With r2SCAN, we obtain for AlN(10-10) surface (5.4 Å film) a theoretical band gap of 3.1 eV. Experimentally, bulk AlN (P63mc) has a band gap of 6.1 eV (direct).
With HSE06@PBE, we obtain for a (110)-oriented film of KNaH2 (about 10 Å thick ({100} on the underlying cubic axes), with Ag for the outermost K) a theoretical band gap of 2.2 eV.
Calculations on trigonal AlIn2Ga3As6(10-10) surface [P31m] (18.4 Å film) with HSE06@PBE yield a theoretical band gap of 1.3 eV.
Calculations on hexagonal HfGa(11-20) surface [P-6m2] (7.8 Å film) with PBE yield a theoretical band gap of 0.0 eV.